DFT results

compound  space group  system  functional  result
tetragonal MoNi<sub>9</sub>Al<sub>2</sub>  P4/mmm  Fe dopant on a Ni site (site 3 of 4), substituted fraction x = 1/36  DFT (PBEsol)  density of states within about 0.4 eV of the Fermi level 0.705 states/eV per atom; spin polarisation near the Fermi level -10.96 %; net spin moment of the cell 2.595 μB; largest spin moment on one atom 2.287 μB
tetragonal TiAg<sub>2</sub>Al  P4/mmm  -  DFT (PBEsol)  magnetic moment 0.22 μB/atom